ordered Ga$_{0.2}$Al$_{0.8}$P$_{0.4}$As$_{0.6}$ (space group #119), under uniaxial strain of +1.5% in the [110] direction, other dimensions fixed; DFT (r2SCAN); theoretical minimum direct energy gap: 1.825 eV
Mg2Cd2STe3 (space group Cm); DD-r²SCANH; theoretical minimum direct energy gap: 2.575 eV
TaCs2OCl5 (space group I4mm); DSH; theoretical minimum direct energy gap: 6.284 eV
rock-salt PbSe (space group Fm-3m); TASK; theoretical minimum direct energy gap: 1.343 eV [measured: smallest direct gap = 0.29 eV (rocksalt, 300 K, direct)]
Ti4S7Te (space group R3m); DFT-PBEsol (remark: doubtful: the gap is so narrow that the bands may be crossed or inverted); theoretical minimum direct energy gap: 0.184 eV
Ga3PAs2 (space group Imm2), on the lattice of Al3PAs2; hybrid DFT (HSE06); theoretical minimum direct energy gap: 1.756 eV
ScS$_2$ (space group #12), keeping the LuS$_2$ lattice; DD-RSH-CAM; theoretical minimum direct energy gap: 3.001 eV
In$_2$Sc$_2$Y$_3$N$_7$ (space group #139); v2-sregTM; theoretical minimum direct energy gap: 0.474 eV